Computed values

According to r2SCAN (VASP), oxygen on a monolayer of Mo on W(110), after 3 L of O2 at 300 K has a differential adsorption energy of atomic oxygen at the coverage reached of -4.48 eV and an average adsorption energy per O atom of -4.37 eV. According to HSE06 with spin–orbit coupling, the carbon dopant replacing silicon at site 1 of plane 1, next to 1 Ti, 1 Ge and 3 Si atoms, at the interface between Si$_{0.5}$Ge$_{0.5}$ and amorphous Ti$_{0.50}$(Si,Ge)0.50 (sample 17) has a segregation energy with respect to a bulk site of -0.63 eV and a shift in the Schottky barrier for electrons of 0.240 eV. At the r2SCAN (CP2K, on a learned potential's structure, mesh ang: 28, transmission mesh ang: 130) level, a Σ13(320) copper grain boundary shows a resistance-area product of 0.12 fΩ m². According to HSE06 (VASP), O2 on Pt(111) at +2% strain, with oxygen at 3/8 ML, away from the pair has an O$_{2}$ dissociation barrier of 1.11 eV, an energy of dissociative adsorption of O$_{2}$ of -0.89 eV and an initial work function before O$_{2}$ adsorbs of 6.28 eV. At the r2SCAN (our DFT code, on a learned potential's structure, coarse mesh) level, the Ru (11$\bar{2}$3) grain boundary (structure 2) with vacancies at both the loose and tight sites shows an average segregation energy per defect of -1.61 eV and a grain boundary energy (GBE) of 3.566 J/m^2. According to r2SCAN (VASP, on a learned potential's structure, mesh: 2), Ge migration along Si²⁺-O-Si³⁺ at the Si(110)/SiO$_{2}$ interface (model D, across site 12, Si-O-Si angle 134°) has a hopping barrier of 0.66 eV. According to HSE06 with spin–orbit coupling, the Sb_Si defect coordinated to 1 Co and 4 Si at site 4 in plane 2 of Si/a-Co$_{0.50}$Si$_{0.50}$ junction sample 2 has a segregation energy with respect to a bulk site of -0.97 eV and a shift in the Schottky barrier for electrons of -0.440 eV. According to LDA (CP2K, on a learned potential's structure, grid ry: 600, mesh ang: 28, transmission mesh ang: 130), a Σ11(332) grain boundary in W with B at interstitial site 2, O at interstitial site 3 and Si at the most open substitutional site has a resistance-area product of 1.549 fΩ m². At the r2SCAN (VASP, relaxed, force limit: 0.02, k points: 4) level, S_i in the a-Ti$_{0.50}$Si$_{0.50}$ layer of a contact to Si (site 2, coordination 1 Ti + 4 Si, sample 1) shows a segregation energy with respect to a bulk site of -2.50 eV, a shift in the Schottky barrier for electrons of 0.024 eV and a volume change on adding the dopant of 10.5 Å^3. According to a tunnelling model on HSE06 with spin–orbit coupling, sample 1 of the contact of amorphous Mo$_{0.33}$Si$_{0.67}$ on silicon with Si replaced by As at plane 2, site 2 (4 Si neighbours) has a decimal logarithm of the specific contact resistivity in ohm cm² of -9.11. According to r2SCAN (our DFT code, free layers: 2, k points: 12, layers: 4), O$_{2}$ on bare (111)-oriented iridium has an O$_{2}$ dissociation barrier of 0.00 eV, an energy of dissociative adsorption of O$_{2}$ of -3.44 eV and an initial work function before O$_{2}$ adsorbs of 5.55 eV. According to DFT (r2SCAN), P for Si in the film (site 21, with 6 Ti, 1 Ge and 1 Si as neighbours) at a contact of amorphous Ti0.50(Si,Ge)0.50 on Si0.5Ge0.5, wide sample 3 has a volume change on adding the dopant of 1.71 Å^3, a remaining energy difference once the dopant is removed of 0.0018 eV and a size of the volume change retained after the dopant is taken out of 0.029 Å^3. According to r2SCAN (our DFT code, on VASP's structure), As replacing Si in atomic plane 2 of the interface between amorphous Ti$_{0.50}$Si$_{0.50}$ and Si (site 7, coordinated to 2 Ti and 4 Si, wide sample 1) has a segregation energy with respect to a bulk site of -0.57 eV and a shift in the Schottky barrier for electrons of -0.068 eV. At the r2SCAN (VASP, relaxed, mesh: 4, test path: True) level, the B jump along Si(1+)-Si(1+)-O at the SiO$_{2}$/Si(110) interface (model A, entry 29: Si-Si distance 2.38 Å, Si-O-Si angle 143°) shows a hopping barrier of 1.30 eV. At the HSE06 (CP2K, on relaxed structures, arrangements: 3, mesh basis: TZV2P) level, the hydrogen diffusion step along the Si⁰-Si¹⁺-O linkage (entry 29, Si-Si = 2.36 Å, Si-O-Si = 145°) at the thick Si(001)-SiO$_{2}$ interface of model H shows a formation energy with respect to the atom in crystalline silicon of -0.03 eV. According to r2SCAN (VASP, unrelaxed, k points: 2), the P_Si defect coordinated to 2 Ni and 2 Si at site 3 in plane 1 of Si/a-Ni$_{0.50}$Si$_{0.50}$ junction sample 2 has a segregation energy with respect to a bulk site of -0.55 eV and a shift in the Schottky barrier for electrons of -0.280 eV. At the LDA (VASP, on a learned potential's structure, mesh ang: 32) level, a Σ11(113) grain boundary in Rh with substitutional S at the loose site shows an average segregation energy per defect of -0.91 eV and a grain boundary energy (GBE) of -0.67 J/m^2. According to HSE06 (CP2K, on relaxed structures, mesh: 1, relaxer: hse06), the Si⁰–Sn–O diffusion pathway of P, with Sn substituted for Si²⁺, in Si(001)/SiO$_{2}$ interface model A (entry 32: Si–Si distance 2.36 Å, Si–O–Si angle 142°) has a formation energy with respect to the atom in crystalline silicon of 0.26 eV. At the r2SCAN (our DFT code, on VASP's structure) level, Ga for Ge in plane 2 (site 3, with 2 Ge and 2 Si as neighbours) at a contact of amorphous Ti0.33(Si,Ge)0.67 on Si0.5Ge0.5, sample 2 shows a segregation energy with respect to a bulk site of -0.05 eV and a shift in the Schottky barrier for electrons of 0.229 eV. At the RPA (VASP, free layers: 2, layers: 4) level, chemisorbed O on 1 ML of Rh on Os-covered Pt(111) shows a ΔE$_{ads}$(O, θ = 1/4 ML) of -1.92 eV and a differential O adsorption energy from 1/4 to 1/2 ML of -1.27 eV. According to PET-MAD (a learned potential), the Cu Σ7(123) GB co-doped with S (interstitial site 3) and C (tight substitutional site) in a 2× cell has an average segregation energy per defect of -0.4 eV, a grain boundary energy (GBE) of 0.66 J/m^2 and an excess volume of 0.635 Å. According to r2SCAN (VASP, on a learned potential's structure, cutoff ev: 450, mesh ang: 32), a Σ5(210) grain boundary in copper with oxygen segregated to interstitial site 1 has an average segregation energy per defect of -1.04 eV. At the r2SCAN (VASP, on a learned potential's structure, cutoff ev: 450, mesh ang: 32, semicore: True) level, the (11$\bar{2}$2) grain boundary of Ru interstitially co-doped with C at site 1 and O at site 3 shows an average segregation energy per defect of -0.78 eV and a grain boundary energy (GBE) of -0.27 J/m^2. According to the mean of r2SCAN and BEEF-vdW, the O/Rh(111) system at an applied strain of +1.5% has a ΔE$_{ads}$(O, θ = 1/4 ML) of -1.98 eV, a differential O adsorption energy from 1/4 to 1/2 ML of -1.63 eV, a differential O chemisorption energy (1/2 → 1 ML) of -0.91 eV, an adsorption-induced work-function shift ΔΦ at θ = 1/4 ML of 0.52 eV, an ω$_{⊥}$ of adsorbed O at θ = 1/4 ML of 447 cm-1 and an energy of surface–subsurface layer interchange in the presence of chemisorbed O of 0.00 eV atom⁻¹. At the DFT (r2SCAN) level, the Se_Si defect coordinated to 3 Ti and 3 Si at site 3 in plane 2 of Si/a-Ti$_{0.50}$Si$_{0.50}$ junction sample 11 shows a volume change on adding the dopant of 6.63 Å^3, a remaining energy difference once the dopant is removed of 0.00051 eV and a size of the volume change retained after the dopant is taken out of 0.0068 Å^3. At the DFT (r2SCAN) level, a Σ11(332) grain boundary in Mo with C in hole 3 and C for its roomy atom and S for its tight atom shows an excess volume of 1.57 Å and a resistance-area product of 1.413 fΩ m². At the PET-MAD (a learned potential) level, the Σ17(530) Mo GB with O_i at site 3 shows an average segregation energy per defect of -2.22 eV, a grain boundary energy (GBE) of 0.56 J/m^2 and an excess volume of 0.349 Å. At the the mean of r2SCAN and BEEF-vdW level, oxygen chemisorbed on a one-atom-thick iridium overlayer on platinum on the (111) face of palladium at +4 percent strain shows a ΔE$_{ads}$(O, θ = 1/4 ML) of -2.56 eV, a differential O adsorption energy from 1/4 to 1/2 ML of -1.73 eV, a differential O chemisorption energy (1/2 → 1 ML) of -1.30 eV, an adsorption-induced work-function shift ΔΦ at θ = 1/4 ML of -0.05 eV, an ω$_{⊥}$ of adsorbed O at θ = 1/4 ML of 379 cm-1 and an energy of surface–subsurface layer interchange in the presence of chemisorbed O of 0.21 eV atom⁻¹. According to HSE06 (our DFT code, on a learned potential's structure, mesh ang: 24), a Σ27(115) grain boundary in Cu with S for its roomy atom, in a 2-fold cell has an average segregation energy per defect of -0.39 eV and a grain boundary energy (GBE) of 0.48 J/m^2. According to the mean of r2SCAN and BEEF-vdW, oxygen on -4.9%-strained Re_ML/Pd(111) has a ΔE$_{ads}$(O, θ = 1/4 ML) of -3.19 eV, a differential O adsorption energy from 1/4 to 1/2 ML of -3.00 eV, a differential O chemisorption energy (1/2 → 1 ML) of -2.68 eV, an adsorption-induced work-function shift ΔΦ at θ = 1/4 ML of 0.03 eV, an ω$_{⊥}$ of adsorbed O at θ = 1/4 ML of 569 cm-1 and an energy of surface–subsurface layer interchange in the presence of chemisorbed O of 0.70 eV atom⁻¹. At the HSE06 with spin–orbit coupling level, the Al-on-Ge substitutional defect in the amorphous Ti$_{0.50}$(Si,Ge)0.50 overlayer on Si$_{0.5}$Ge$_{0.5}$ (contact sample 3, site 13, neighbouring atoms: 8 Ti and 1 Si) shows a segregation energy with respect to a bulk site of -0.17 eV and a shift in the Schottky barrier for electrons of -0.015 eV. At the r2SCAN (CP2K, on a learned potential's structure, spin orbit: False) level, As hopping along O-Si⁴⁺-O at a Si(111)/SiO2 interface, model A (around 14: Si-O-Si 139° and 118°) at +0.1% strain shows a formation energy with respect to the atom in crystalline silicon of 3.78 eV.